First-principles data

r2SCAN run on Zr2BI (space group #194), no spin finished: shear modulus μ = 65 GPa, Young's modulus = 157 GPa
r2SCAN run on Y4AuHg3 (space group #123) finished: shear modulus μ = 32 GPa, Young's modulus = 84 GPa
r2SCAN run on RbTi3PbBi4 (space group #191), no spin finished: shear modulus μ = 12 GPa, Young's modulus = 31 GPa
r2SCAN run on Hf3Ni2Be7 (space group R-3m) finished: shear modulus μ = 66 GPa, Young's modulus = 170 GPa